[RPBE//rev-vdW-DF2] TiCl₄(ads) on Al₃Ti(110) with Al termination and a precoverage of 17.1 Al/nm², surface cell area 1.4 nm² (remark: the same calculation in rev-vdW-DF2 missed its lab check on clean surfaces; includes a transfer of charge that depends on the cell, and is probably overstated; it binds differently on the clean surface): ΔE_ads relative to the clean surface (positive = weaker adsorption) = 1.23 eV
[HSE] C (Fd3̄m, cubic), nearest-neighbor Mg_C–O_C pair, ground-state structure at each charge state q: lowest principal elastic dipole moment at charge -1 and E_F = E_v (positive sign: defect expands the lattice) = 23.8 eV, second-largest principal value of the elastic dipole tensor P_ij at q = -1 with the Fermi level at the valence band edge (positive sign for expansion) = 30.6 eV, highest elastic dipole principal value for the defect with charge -1, Fermi level at the top of the valence band (expansion positive) = 53.0 eV
[PBEsol on rescaled r2SCAN geometries] Pt2Al3 (P-3m1), free-standing 2.08 nm thick (0001) film, 20 atomic layers, both faces Al-terminated and cut 0.97 Å above the next Pt layer, 300 K, current along [1-100] (remark: not checked against measurements): ballistic-limit G/W = 12.4 G₀/nm, ballistic conductance normalised to cross-sectional area = 0.465 ×10¹⁵ S/m², ballistic conductance per area normalized to the bulk value = 0.957, bulk-normalized conductivity (CRTA, same τ as bulk) = 0.930
[RPBE] aluminum interfacial diffusion at the coincidence-lattice interface of Rh(111) against O-terminated SiO₂ α-quartz (0001), 13:4 lattice match, 13.9° rotation, strains of -1.5% and -1.5% in SiO₂ (remark: the same calculation in r2SCAN missed its lab check; an idealized interface; metastable, as the host can rebuild around the defect): activation enthalpy of diffusion in the [1̄01] direction, including any defect formation enthalpy = 2.57 eV, activation enthalpy of diffusion in the [12̄1] direction, including any defect formation enthalpy = 2.57 eV, minimum activation energy over directions, referenced to bulk diffusion = -0.64 eV, difference between grain-boundary and bulk activation energies plus segregation energy (lowest-barrier direction) = -3.20 eV
[transition-state theory on RPBE with r2SCAN+rVV10's prefactor] single W adatom on Cu(111) with 0.25 ML Ag substituted into the top layer (remark: not checked against measurements; the added element's arrangement is assumed): k_hop per path along the easiest direction (T = 25 °C) = 23000 s⁻¹, k_hop per path along the easiest direction (T = 100 °C) = 900000 s⁻¹, k_hop per path along the easiest direction (T = 250 °C) = 5.8e+07 s⁻¹, k_hop per path along the easiest direction (T = 400 °C) = 5.9e+08 s⁻¹
[r2SCAN+rVV10] aniline adsorbed on Si(100)-(2×1), with one Br on each dimer atom, molecular adsorption, coverage 0.85 nm⁻²: shortest nonbonded distance from C of the adsorbed species to Br of the substrate surface = 3.24 angstrom
[ωB97M-V/SMD//B3LYP-D4] aqueous cleavage of the Si-N bond of Si(OSi(OH)3)(OH)2-NHSiH3 (a cluster model of nitride with silica on it) by H2F3⁻, with 3 extra explicit water molecules and 1 M etchant, via an associative route (remark: this method missed its lab check; the change with temperature is unreliable; ωB97M-V's Si-N barriers are far below those from measured etch rates): Gibbs free energy of activation ΔG‡ at 80 °C for the greatest climb from the reactants or any previously reached minimum = 47.4 kJ mol⁻¹, log10(k_Eyring/s⁻¹) per bond at 80 °C with 1 mol/L etchant = 5.9
[GGA-PBEsol] α-cristobalite SiO₂(101) surface with 4.9 single silanol groups per nm², band of the antisymmetric Si-O stretch of OH bonded to Si (one mode per cell) at the reacting site before the step Si-O-H* + HfCl4 → Si-O-HfCl3* + HCl (earlier: SiCl4 binds at O-H and loses Cl as HCl, then H2O replaces the grafted group's Cl with OH, releasing HCl (three times)), cell area 1.6 nm² (remark: not checked against measurements; rough, from few k-points): per-cell infrared absorption intensity summed over x and y in the surface plane = 100 km/mol
[r2SCAN on HSE06 geometries] monoclinic HfO2 (P21/c), S on O's site next to Si on Hf's site, charge -1, spin 1/2, on the O site with 4 Hf at a mean 2.20 Å, about C1 symmetry, nucleus: O with 3 Hf at 2.04 to 2.18 Å, 4.84 Å from the atom with the most spin (remark: this charge is never the stable one): ¹⁷O quadrupolar coupling constant C_Q = 0.82 MHz, net spin within the atom's Voronoi cell = 0.025 electrons
[r2SCAN with a full core hole] amorphous In-Ga-Zn oxide (In:Ga:Zn = 1:3:6), O atom (neighbours Ga at 1.81 Å (which has 4 O), Zn at 1.96 Å (5 O), In at 2.11 Å (6 O)), defect-free, quenched sample 6, 1 eV broadening, energy scale calibrated to ZnO's measured peak (remark: not checked against measurements; a learned potential made the glass): cross section at the 1st of 2 maxima in the O K-edge NEXAFS spectrum = 0.99 Mb, absolute height of the 2nd of 2 peaks in the oxygen K-edge absorption spectrum = 0.66 Mb
[transition-state theory on RPBE//r2SCAN+rVV10] β-Si₃N₄(0001) slab covered with 6.0 F/nm² and 6.0 NH/nm², etch step (*N)SiF3 + H(g) → *N• + SiHF3(g) (H• breaking the last Si-N back bond, from the Si side; once the site has reacted with 2 HF), 1.50 nm² surface cell (remark: r2SCAN+rVV10 missed its lab check on barriers; a lower path may exist; semilocal DFT tends to lower or remove radicals' barriers): decadic logarithm of the barrier-crossing frequency per vacant site in s⁻¹ from the gas at 1 Torr and 25 °C = -5.2, decadic logarithm of the barrier-crossing frequency per vacant site in s⁻¹ from the gas at 1 Torr and 250 °C = -1.0, decadic logarithm of the barrier-crossing frequency per vacant site in s⁻¹ from the gas at 1 Torr and 600 °C = 1.3
[r²SCAN] a Ga dangling bond (backed by three N) near the interface of SiO2 on the polar faces of Al0.25Ga0.75N, 0.6 Å into the Al0.25Ga0.75N from interface 1, the metal face, (0001), of Al0.25Ga0.75N against SiO2, total charge 0, reaction: Ga-H + H′2 → Ga-H′ + HH′ (remark: one path at one site in one model; not checked against measurements): energy change of the reaction (products minus reactants) = 0.00 eV